compound, symmetry, case, method, calculated band gap [eV]
Pt2SSe2Te, "P21, No. 4", -, HSE06, 1.81
TiV5, Cmmm, "(100) surface, 6.5 Å film", HSE03, 0.00
Pb5SSe3Te, Cm, "(010) surface, 6.5 Å film", LDA, 0.65
Mg3RhGa2, "Immm, No. 71", -, HISS, 0.00
BaSr2Ca4, "P3m1, No. 156", "(11-20) surface plane, 10.0 Å thick layer", HSE06, 0.00
SrMgAu5, "I-4m2, No. 119", "(100) surface plane, 3.6 Å thick layer", PBEsol, 0.00
InAlBP3, "Imm2, No. 44", "(010) surface plane, 7.4 Å thick layer", HSEsol, 0.31
In2PSb, "P21/m, No. 11", "(010) surface plane, 8.3 Å thick layer", r2SCAN, 0.00
ScCuOS, "R-3m, No. 166", "(11-20) surface plane, 7.2 Å thick layer", HSE06, 2.23
Cs2TeI4, "I4/mmm, No. 139", "(101) surface plane, 19.3 Å thick layer", TASK, 2.42
Ti2Rh3Cu, -, "film, in (10-10) orientation,, t_film ≈ 7 Å, surface ∥ parent {211}_cubic, outermost Cu → Au", HSEsol, 0.00
Pd5Cu4, "I4/mmm, No. 139", "(110) surface plane, 5.7 Å thick layer", HSE06, 0.00
NbCu2, "P6/mmm, No. 191", "(11-20) surface plane, 10.6 Å thick layer", HISS, 0.00
MgSc3In2, -, "film, in (110) orientation,, ca. 8 Å thick", HSE06, 0.00
MoVS3Se, "Pm, No. 6", "two-dimensional (2D) nanosheet, number of layers: 1", HSE06+D3(BJ), 0.00
Sc3Ir2Sn, "P4/mmm, No. 123", "(110) surface plane, 8.8 Å thick layer", HISS+SOC, 0.00
Fe2CoB2, "P4/mbm, No. 127", "(101) surface plane, 7.6 Å thick layer", HSE06, 0.00
Ta2NbCo9, "R-3m, No. 166", "(0001) surface plane, 12.3 Å thick layer", HSE06, 0.00
Ba2MnN4, "Fmmm, No. 69", -, r2SCAN, 0.00
V3Zn2N, "P4132, No. 213", "(001) surface plane, 9.7 Å thick layer", PBEsol, 0.00
Ta2W3S10, "Cm, No. 8", -, r²SCAN-L, 0.00
MoFe2Co2, "P-1, No. 2", -, PBEsol+DMFT, 0.00
Sr3CaPd4Cu2Ge6, Cm, -, HSE06, 0.00
LaScPd2Ga2, -, "film, in (10-10) orientation,, ca. 12 Å thick", HSE06, 0.00